{"formula": "gaseous Te(NH2)(NHtBu)", "case": "name: amido(tert-butylamido)tellurium", "xc": "ωB97X-D3(BJ)", "Hirshfeld charge on the Te atom [e]": 0.21, "Hirshfeld charge on the amido ligand [e]": -0.11, "Hirshfeld charge on the tert-butylamido ligand [e]": -0.10}